{"formula": "bare NiSi(010), in the setting Pnma, whose b is the shortest axis", "case": "surface Ni atom (bonded to H and 4 Si, and to Si of the adsorbate; 0.1 Å above the adsorbate-free surface's top heavy atom) beside reacted SiH3 (split into SiH2 (on Ni and Si) and H (on Si)), coverage 0.89 per nm²", "xc": "PBEsol ΔSCF on r2SCAN+rVV10 geometries", "remark": "its lab check passed, but had no case like this; the thin slab distorts; the surface is metastable, as it has a lower form; its calibration, in a metal, may not carry over; other products may be lower", "Ni 2p3/2 binding energy (referenced to the Fermi level, calibrated to one measured line) [eV]": 853.00}
{"formula": "clean (110)-oriented NiAl surface", "case": "surface Ni atom (bonded to H, 6 Al and 4 Ni, and to 2 B of the adsorbate; level with the adsorbate-free surface's top heavy atom) beside reacted B2H6 (split into B2H5 (on Al and Ni) and H (on Ni)), 1.08 nm⁻² coverage", "xc": "PBEsol ΔSCF on r2SCAN+rVV10 geometries", "remark": "its lab check passed, but had no case like this; other products may be lower", "Ni 2p3/2 binding energy (referenced to the Fermi level, calibrated to one measured line) [eV]": 853.24, "ΔEB(Ni 2p3/2) relative to the substrate line [eV]": 0.37}